Simulation summary

| compound | symmetry | system | functional | remark | vacancy trapping energy of interstitial bromine neglecting zero-point energy (positive when trapping is favorable) [eV] | Eb(Br–vacancy) for interstitial Br (positive = bound, incl. r²SCAN ZPE) [eV] |
|---|---|---|---|---|---|---|
| Ru | No. 194 | Br at a vacancy trap site, Br at a site neighboring 12 Ru | PBEsol on rescaled r²SCAN geometries | not checked against measurements; the small cell strains the interstitial, raising its energy | 8.80 | 8.84 |